compound, symmetry, system, theory, result
ZrTi7C4, "Pm, no. 6", -, LDA, density of states within about 0.4 eV of the Fermi energy 0.650 states/eV per atom
SrPd2In (10-10), "P6_3/mmc, no. 194", film 7.9 angstroms in thickness, HISS, E_vac − EF 3.19 eV
TiAlN, I-4m2, "neutral Ti vacancy, 30-atom cell, from the pure elements", r2SCAN, E_f 1.93 eV
Mg2YSi2, P4/mmm, "neutral Y vacancy, 30-atom cell", vdW-DF3-opt2, density of states within about 0.4 eV of the Fermi energy 0.318 states/eV per atom